AlO4Ta (Cmmm, #65), Ti dopant on a Ta site, 1 in every 4 substituted by AM05 (remark: doubtful: it includes the strain energy of another functional's geometry) => substitution energy 1.34 eV
NbS8W3 (Pmm2, #25) by LDA => electronic DOS in a window of about ±0.4 eV centered on the Fermi energy 0.227 states/eV per atom
ordered AlSb0.4As0.6 (Cm, #8) by PET-MAD-S 1.6 (machine-learned potential) => isotropic shear modulus μ (Hill approximation) 34.56 GPa, VRH-averaged elastic modulus E 86.83 GPa, highest Γ-point phonon frequency of the simulation cell 358.3 1/cm, VRH Poisson's ratio 0.256, estimated Vickers hardness (empirical correlation) 5.219 GPa, polycrystalline P-wave velocity 5.171 km s⁻¹
GeSiTi(100) slab (Fdd2, #43), t_film = 6.1 Å by LDA => E_vac − EF 4.26 eV